Calculated properties

[a learned potential] gallium-germanium-silicon-selenium glass (6 at.% Ga, 33 at.% Ge, 17 at.% Si and 44 at.% Se): mass density = 4.209 g/cc, total atomic number density = 37.45 atoms/nm³, mean coordination number = 3.166
[r2SCAN with HSE06's shift] Si₁₈.₈Y₁₃.₄Al₄O₆₃.₈ glass (remark: a learned potential made the glass): theoretical optical band gap (Tauc) = 6.42 eV, refractive index at 633 nm = 1.694
[r2SCAN with HSE06's shift] La₂₀.₂Si₁₅.₇Mg₄.₄O₄₆.₅N₁₃.₁ glass (remark: a learned potential made the glass): theoretical optical band gap (Tauc) = 4.33 eV, refractive index at 633 nm = 1.973
[r2SCAN with HSE06's shift] arsenic-antimony-selenium glass (28 at.% As, 36 at.% Sb and 36 at.% Se) (remark: a learned potential made the glass; this method failed a lab check: Tauc gap, between like materials): theoretical optical band gap (Tauc) = 0.817 eV
[r2SCAN+rVV10] Al₁₆Si₁₂.₇Hf₈.₆Zr₃.₇O₂₉.₅N₂₉.₅ glass (remark: a learned potential made the glass): mass density = 5.019 g/cc, E-modulus = 174 GPa, mean coordination of the cations = 4.68, average bond distance = 1.925 Å, formation energy per atom (E_form) = -2.26 eV per atom
[r2SCAN with HSE06's shift] Ti₂₂.₃Ba₆.₈Si₄.₃Bi₂.₅O₆₄ glass (remark: a learned potential made the glass): theoretical optical band gap (Tauc) = 4.25 eV, refractive index at 633 nm = 2.116
[r2SCAN+rVV10] Zr₁₈.₃Hf₉.₃Y₆.₉O₆₅.₅ glass (remark: a learned potential made the glass): mass density = 6.453 g/cc, E-modulus = 125 GPa, mean coordination of the cations = 6.39, average bond distance = 2.156 Å, formation energy per atom (E_form) = -3.72 eV per atom
[r²SCAN] Hf₁₇.₄Ta₁₃.₇O₆₈.₉ glass (remark: a learned potential made the glass): zero-frequency dielectric constant = 17.8
[HSE] Si₂₅.₄Ta₆.₈O₆₇.₈ glass (remark: a learned potential made the glass): theoretical band gap E_g including band-tail states = 5.29 eV
[r2SCAN+rVV10] Al₁₄.₇Hf₁₁.₆La₇.₄Mg₅O₆₁.₃ glass (remark: a learned potential made the glass): mass density = 5.948 g/cc, E-modulus = 117 GPa, mean coordination of the cations = 5.44, average bond distance = 2.093 Å, formation energy per atom (E_form) = -3.47 eV per atom
[r2SCAN with HSE06's shift] Si₂₃.₆Mg₇.₁Ge₅O₆₄.₃ glass (remark: a learned potential made the glass): theoretical optical band gap (Tauc) = 5.84 eV, refractive index at 633 nm = 1.513
[r²SCAN] amorphous Hf53Al37Nb10 oxide (remark: a learned potential made the glass): zero-frequency dielectric constant = 15.0
[HSE] germanium-silicon-arsenic-selenium glass (6 at.% Ge, 13 at.% Si, 24 at.% As and 57 at.% Se) (remark: a learned potential made the glass): theoretical bandgap without tail states = 2.46 eV
[r2SCAN+rVV10] germanium-tellurium-selenium glass (43 at.% Ge, 17 at.% Te and 40 at.% Se) (remark: a learned potential made the glass): mass density = 4.820 g/cc, E-modulus = 23.6 GPa, mean coordination number = 2.86, average bond distance = 2.514 Å, formation energy per atom (E_form) = -0.0972 eV per atom
[r²SCAN] amorphous Ta53Nb39Hf8 oxide (remark: a learned potential made the glass): zero-frequency dielectric constant = 17.5
[r²SCAN] amorphous Sc50Ta33Hf17 oxide (remark: a learned potential made the glass): zero-frequency dielectric constant = 20.4
[r2SCAN+rVV10] In₂₆Mg₈.₉Sn₅.₇O₅₉.₃ glass (remark: a learned potential made the glass): mass density = 6.160 g/cc, E-modulus = 115 GPa, mean coordination of the cations = 5.45, average bond distance = 2.121 Å, formation energy per atom (E_form) = -1.98 eV per atom
[r2SCAN+rVV10] amorphous Si54Al33Ca13 oxide (remark: a learned potential made the glass): mass density = 2.514 g/cc, E-modulus = 74.9 GPa, mean coordination of the cations = 4.33, average bond distance = 1.826 Å, formation energy per atom (E_form) = -3.10 eV per atom
[r²SCAN] Si₃₀.₁Al₁₁.₁O₂₂.₃N₃₆.₄ glass (remark: a learned potential made the glass): zero-frequency dielectric constant = 7.49
[r2SCAN with HSE06's shift] antimony-sulfur glass (43 at.% Sb and 57 at.% S) (remark: a learned potential made the glass; this method failed a lab check: Tauc gap, between like materials): theoretical optical band gap (Tauc) = 1.53 eV
[r²SCAN] Al₂₅.₇Si₁₅.₁O₄₀.₃N₁₉ glass (remark: a learned potential made the glass): zero-frequency dielectric constant = 8.10
[r²SCAN] amorphous Zr52Si33La15 oxide (remark: a learned potential made the glass): zero-frequency dielectric constant = 17.1
[HSE] amorphous Ge29Sb12Te34.2Se24.8 (remark: a learned potential made the glass): theoretical bandgap without tail states = 1.45 eV
[r²SCAN] Zn₄.₉Hf₂.₁Si₁.₇Te₂₆.₂O₆₅ glass (remark: a learned potential made the glass): zero-frequency dielectric constant = 18.1
[r2SCAN with HSE06's shift] amorphous Si78B22 oxynitride with 54% N (remark: a learned potential made the glass): theoretical optical band gap (Tauc) = 4.59 eV, refractive index at 633 nm = 1.744
[r2SCAN with HSE06's shift] Si₂₉Ca₁₁.₃O₄₀.₆N₁₉.₁ glass (remark: a learned potential made the glass): theoretical optical band gap (Tauc) = 5.40 eV, refractive index at 633 nm = 1.716
[HSE] amorphous Al51Si49 oxynitride with 11% N (remark: a learned potential made the glass): theoretical band gap E_g including band-tail states = 4.44 eV
[HSE] Si₂₇.₆Y₇.₈O₆₀.₁N₄.₅ glass (remark: a learned potential made the glass): theoretical band gap E_g including band-tail states = 5.08 eV
[r²SCAN] amorphous In64Ge30Sn6 oxide (remark: a learned potential made the glass): zero-frequency dielectric constant = 13.6
[r2SCAN with HSE06's shift] amorphous Sb32Si13Te55 (remark: a learned potential made the glass; this method failed a lab check: Tauc gap, between like materials): theoretical optical band gap (Tauc) = 0.850 eV
[r2SCAN+D3] amorphous Ge21S79 (remark: a learned potential made the glass): formation energy per atom (ΔE_f) = -0.144 eV per atom
[r2SCAN+rVV10] germanium-selenium-sulfur glass (32 at.% Ge, 58 at.% Se and 10 at.% S) (remark: a learned potential made the glass): mass density = 3.987 g/cc, E-modulus = 17.0 GPa, mean coordination number = 2.63, average bond distance = 2.357 Å, formation energy per atom (E_form) = -0.208 eV per atom